compound  symmetry  case  theory  remark  calculated band gap Eg [eV]
LuO₂  C2/m  (010) surface, 7.1 Å thick film  TASK  doubtful  3.88